DFT results

[r2SCAN+rVV10] vacancy-ordered double perovskite TcCs2Cl6: mean spins with what they induce (Tc) = 3 μB
[r2SCAN+U] MnSiF6 [P21/c, no. 14]: mean spins with what they induce (Mn) = 5 μB
[r2SCAN+U+rVV10] MnKCl4 [C2/c, no. 15]: mean spins with what they induce (Mn) = 4 μB
[r²SCAN] Sr2FeMoO6 [C2/m]: mean spins with what they induce (Fe) = 3.99 μB